Simulation summary

GaAgSSe, 2D sheet by HSE06 (remark: doubtful: this k-mesh is coarse for a metal) -> E_vac − EF 5.84 eV
SnMoS₄, 2D sheet by rev-vdW-DF2 -> E_vac − EF 5.86 eV
HfTiSe4, sheet by PBEsol -> E_vac − EF 5.31 eV
HgSiS₃, 2D sheet by HSE06 (remark: doubtful: this k-mesh is coarse for a metal) -> E_vac − EF 4.94 eV
CuC₂N₂Se₂, 2D sheet by LDA -> E_vac − EF 5.38 eV
WTaSe₄, 2D sheet, in the TaWS₄ lattice by PBEsol -> E_vac − EF 5.37 eV
NbSnSe4, sheet, on the lattice of VSnSe4 by PBEsol -> E_vac − EF 5.16 eV
SnHfZr₂Te₈, 2D sheet, biaxial strain ε∥ = -0.8% by PBEsol -> E_vac − EF 5.06 eV
W₃NbSe₈, 2D sheet by PBE -> E_vac − EF 5.28 eV
FeMnP₂O₆, 2D sheet by PBEsol -> E_vac − EF 5.96 eV
Ge₂PbC₃, 2D sheet, biaxial strain ε∥ = +2.4% by RPBE (remark: doubtful) -> E_vac − EF 4.05 eV
iridium dioxide, 2D sheet by LDA -> E_vac − EF 6.56 eV
SnNiO₂Cl₂, 2D sheet, uniaxial Δa/a0 = -0.75%, with a the shortest lattice vector by PBE (remark: doubtful) -> E_vac − EF 4.69 eV
ReMoS₄, 2D sheet by PBEsol -> E_vac − EF 4.51 eV
Ga₂Se₂Te, 2D sheet by HSE06 (remark: doubtful: this k-mesh is coarse for a metal) -> E_vac − EF 5.37 eV
SnTiS₂Se₂, 2D sheet, biaxial strain ε∥ = -1% by LDA -> E_vac − EF 6.00 eV
MoSnSe4, sheet by PBEsol -> E_vac − EF 5.20 eV
titanium(IV) telluride, 2D sheet, biaxial strain ε∥ = +3.6% by PBE -> E_vac − EF 4.97 eV
GeSc₂Se₂Te₂, 2D sheet by LDA (remark: doubtful) -> E_vac − EF 5.23 eV
MoNbSe₄, 2D sheet by r2SCAN -> E_vac − EF 5.66 eV
VWSe₄, 2D sheet by PBEsol -> E_vac − EF 5.41 eV
ZrTiSe2Te2, sheet, +0.75% biaxial strain in its plane by PW91 (remark: doubtful) -> E_vac − EF 5.01 eV
Ga₂SeTe₂, 2D sheet, in the Sc₂SeTe₂ lattice by HSE06 (remark: doubtful: this k-mesh is coarse for a metal) -> E_vac − EF 5.63 eV
RhFeO₄, 2D sheet by LDA -> E_vac − EF 7.43 eV
ferrous selenide, 2D sheet by LDA (remark: doubtful) -> E_vac − EF 4.34 eV
LiC12, sheet by LDA -> E_vac − EF 3.65 eV
nickel monotelluride, 2D sheet by PBEsol -> E_vac − EF 4.45 eV
VHfSe₂Te₂, 2D sheet by r2SCAN+rVV10 (remark: doubtful) -> E_vac − EF 5.50 eV
NbS2, sheet, +3% biaxial strain in its plane by PBE -> E_vac − EF 5.34 eV
HfNbSe4, sheet, +0.5% uniaxial strain in its plane, at right angles to a shortest lattice vector by PBEsol -> E_vac − EF 5.01 eV
Re₂SSe₃, 2D sheet by HSE06 (remark: doubtful: this k-mesh is coarse for a metal) -> E_vac − EF 4.63 eV
elemental silicon, 2D sheet by r2SCAN (remark: doubtful) -> E_vac − EF 4.68 eV